antiferrodistortive SrTiO3, Ir replacing Ti, charge +1, spin 1, about C1 symmetry, nucleus: Ir with 6 O at 1.88 to 1.98 Å, part of the defect and with the most spin by PBEsol on HSE06 geometries (remark: transition-metal guests' couplings missed their lab check; some of the distortion may be the host's own; the orbital term is left out, and may be large; the isotropic part lacks core polarization) → anisotropic ¹⁹³Ir hyperfine constant b (A∥ = a + 2b) 8.94 MHz